VCr2B4 [Immm]; DFT (r2SCAN); density of states within about 0.2 eV of the Fermi level 0.568 states/eV per atom
SmIr3B [Pm-3m]; DFT (PBEsol); reflectance at 589 nm 48.94 %; refractive index at 589 nm 3.807; extinction coefficient at 589 nm 2.591; refractive index at 193 nm 1.655; extinction coefficient at 193 nm 2.321
Ga₂AsBi [I-42d], 1.5 GPa; DFT (r2SCAN); lattice constant a 5.966 Å; lattice constant c 11.82 Å; density 6.684 g/cm³; mean distance to the nearest neighbour 2.520 Å; shortest distance from Ga to its first shell of neighbours 2.460 Å; longest distance from Ga to its first shell of neighbours 2.702 Å
ScNi₂ [Fd-3m]; LDA (VWN); density of states within about 0.2 eV of the Fermi level 0.724 states/eV per atom
SnIn₄Te₇ [P-3m1]; rev-vdW-DF2; formation energy -0.25 eV/atom
HfZr₂GeS₈ [C222]; DFT (PBEsol); mean electron effective mass 0.45 m_e
Nb₃Zr₂W₃ [Immm], [100]–[001] shear strain: +3.6%; DFT (r2SCAN); density of states within about 0.2 eV of the Fermi level 0.993 states/eV per atom; energy relative to the unstrained cell 3.789 meV/atom; shear stress 1.933 GPa
ordered Mn₈Sn₀.₅Ge₀.₅ [C2/m]; DFT (PBEsol); volume 11.1 Å³/atom
TiVO₄ [P2₁2₁2₁]; DFT (r2SCAN); volume 10.5 Å³/atom
W₂MoSe₆ [P-6m2], (0001) biaxial strain, ε = -0.75%; PET-MAD-S 1.6+D3(BJ) (machine-learned potential); energy relative to the unstrained cell 1.551 meV/atom; mean in-plane stress, positive in tension -1.588 GPa
MoAu2 [P6/mmm]; DFT (r2SCAN); volume 16.8 Å³/atom
Fe₃Ni₄ [R3]; hybrid DFT (HSE06); net magnetic moment 1.78 μB/atom